hexagonal FeIr3 [#194] | r2SCAN | crystallographic density D_x 19.09 g/cc | energy relative to the most stable decomposition products 40 meV atom⁻¹ | atomisation energy per atom 6.58 eV/atom | electronic DOS g(E_F) 0.78 per eV per atom; vs experiment: FeIr3 (chengdeite, Pm-3m): density 19.3 g/cm³ (X-ray density)
tetragonal LiSc3Ga2H4 [#123] | the RPA on the bulk modulus (on r2SCAN's orbitals) | RPA bulk modulus 81 GPa
rhombohedral YAl3S6 [#166] | r2SCAN+rVV10 (remark: the magnetic order is undecided) | largest atomic magnetic moment 0.15 μ_B | net magnetization 0.03 T | magnitude of the spin polarisation of the Fermi-level density of states 26 % | energy of the lowest non-ferromagnetic order relative to the ferromagnetic state 1 meV per magnetic atom
triclinic Ga2AlSbTe6 [#1], spin-unpolarized | r2SCAN+rVV10 | volume 31.8 Å³ per atom
hexagonal MoRu3 [#187] | r2SCAN | net spin moment 0.00 μ_B/atom
tetragonal YTi4Mn2 [#139] | r2SCAN | crystallographic density D_x 4.98 g/cc | energy relative to the most stable decomposition products 86 meV atom⁻¹ | atomisation energy per atom 4.17 eV/atom | electronic DOS g(E_F) 0.62 per eV per atom
cubic K2GeH6 [#225] | HSE06 | calculated bandgap 1.94 eV
monoclinic MgMn2Rh2P4 [#11] | r2SCAN+rVV10 | E_f -0.64 eV/atom
orthorhombic CdTe [#61], (1 1 0) facet | r2SCAN+rVV10 (remark: perhaps lowered by a distortion) | surface formation energy 0.35 J/m^2
tetragonal Na2BaSnTe4 [#121], (1 1 0) facet | r2SCAN+rVV10 | surface formation energy 0.34 J/m^2
monoclinic BaCoInO4 [#7] | r2SCAN+U | E_f -1.97 eV/atom
orthorhombic Co2Pd2GaAs [#38] | r2SCAN | volume 13.8 Å³ per atom
Mo3O5 [P-1] | r2SCAN+U | crystallographic density D_x 6.05 g/cc | energy relative to the most stable decomposition products 373 meV atom⁻¹
ScMn4C3 [P4/mmm] | r2SCAN | volume 10.3 Å³ per atom
monoclinic Cs2SrCdI6 [#14], (1 0 -1) facet | r2SCAN+rVV10 | surface formation energy 0.24 J/m^2
monoclinic Na4MgIn2TiSe2S6 [#12] | HSE06 | volume 20.8 Å³ per atom
Li2BiIO6 [R-3] | r2SCAN | net spin moment 0.00 μ_B/atom
orthorhombic Nb2MnB4 [#71] | r2SCAN | volume 10.1 Å³ per atom
Mn2Ir [P-1] | r2SCAN | crystallographic density D_x 12.01 g/cc | atomisation energy per atom 4.90 eV/atom | electronic DOS g(E_F) 0.456 per eV per atom
monoclinic Co3Se4 [#15], (1 0 0) facet | r2SCAN | valence band maximum below the vacuum level 5.72 eV
FeP3N6 [Fdd2] | r2SCAN+rVV10 | volume 11.1 Å³ per atom
cubic CsTlMnCl6 [#216] | HSE06 | volume 30.2 Å³ per atom
monoclinic Sr2Y2Se5 [#11] | r2SCAN | E_f -2.27 eV/atom
monoclinic Ba3ZrO5 [#12] | r2SCAN | crystallographic density D_x 5.98 g/cc | atomisation energy per atom 6.12 eV/atom